First-principles data

| Formula | Case | Functional | Remark | Energy of the initial state relative to the neutral passivated site alone and NH3 in the gas [eV] |
|---|---|---|---|---|
| Si dangling bond with two N and one O back bonds near the Si(001)/Si4O5N2 interface | 1.9 Å into the amorphous Si4O5N2 from interface 1, total charge 0, reaction: Si-H + NH3 → Si-NH2 + H2 | RPBE | one path at one site in one model; an end point may not be fully relaxed; the path dips below its start; not checked against measurements | 0.44 |